Calculated properties

crystal & space group & system & functional & remark & result \\
\hline
hexagonal Mn$_{2}$Co$_{2}$SiGe & P-6m2, no. 187 & (11-20) surface, 4.0 Å film & vdW-DF2 & - & net magnetic moment 1.05 μB/atom \\
Ti4InC2P & P-6m2 & - & HSE06 hybrid DFT & doubtful: it includes the strain energy of another functional's geometry & formation energy -0.98 eV/atom \\
MnNiSn & F-43m & Al substituting for Ni, 1 in 8 & DFT-LDA & - & spin polarisation near the Fermi level 10.32 %; net spin moment of the cell 28.14 μB; largest spin moment on one atom 3.739 μB \\
monoclinic SnGe$_{2}$ZnO$_{4}$ & Pm, no. 6 & - & DFT-LDA & - & formation energy -1.43 eV/atom \\
monoclinic Si$_{8}$C$_{2}$Sn$_{3}$Ge$_{3}$ & C2, no. 5 & - & HLE17 & - & density of states within about 0.4 eV of the Fermi level 0.081 states/eV per atom \\
orthorhombic YURh$_{4}$B$_{4}$C$_{2}$ & Cmmm, no. 65 & - & DFT (PBEsol) & - & bulk modulus 231 GPa \\
In5AlAs6 & P31m & neutral In vacancy (site 1 of 2), 36-atom cell & HSE06 hybrid DFT & doubtful: the run may have ended in a false, metastable or unconverged electronic or spin state & calculated widest gap near the Fermi level 0.411 eV; net spin moment of the cell 1 μB; largest spin moment on one atom 0.239 μB \\
cubic CuSbSe & P2$_{1}$3, no. 198 & Mn on the Sb site ($\mathrm{Mn_{Sb}}$), 1 in 8 & HISS & - & net spin moment of the cell 4.837 μB; largest spin moment on one atom 4.664 μB \\
tetragonal Co$_{3}$PtAl$_{4}$ & P4/mmm, no. 123 & Zn on the Al site ($\mathrm{Zn_{Al}}$), 1 in 16 & DFT (PBEsol) & - & substitution energy 0.96 eV \\
tetragonal Si$_{3}$C$_{2}$Ge & P-4m2, no. 115 & neutral native C interstitial ($\mathrm{C_{i}}$), 48-atom cell & r2SCAN meta-GGA & - & density of states within about 0.4 eV of the Fermi level 0.158 states/eV per atom \\
CuAlTe2 & I-42d & Mn substituting for Cu, 1 in 8 & r2SCAN+rVV10 & - & net spin moment of the cell 4.074 μB; largest spin moment on one atom 4.017 μB \\
cubic boron monoarsenide & - & Cd on the B site ($\mathrm{Cd_{B}}$), 1 in 27 & r2SCAN meta-GGA & - & lattice constant a 4.835 Å; mean distance from the doped site to its 4 nearest neighbours 2.392 Å; change in volume per atom 3.097 % \\
hexagonal Y$_{2}$LuScO$_{6}$ & P-6m2, no. 187 & - & MACE-MPA-0 (machine-learned potential) & - & elastic constant C44 71.94 GPa; Poisson's ratio (Hill average) 0.307; longitudinal speed of sound in a polycrystal 6.393 km/s; transverse speed of sound in a polycrystal 3.372 km/s; elastic Debye temperature 461.9 K \\
hexagonal Y$_{2}$RuFe$_{3}$ & P6$_{3}$/mmc, no. 194 & (10-10) surface, 4.4 Å film & DFT (PBEsol) & - & surface energy 1.55 J/m2 \\
monoclinic Au$_{2}$SnBi$_{2}$ & P2$_{1}$/m, no. 11 & (010) surface, 6.5 Å film & r2SCAN meta-GGA & - & work function 4.17 eV \\
LaPdGeP & P4/nmm & - & r2SCAN meta-GGA & - & volume 21.5 Å³/atom \\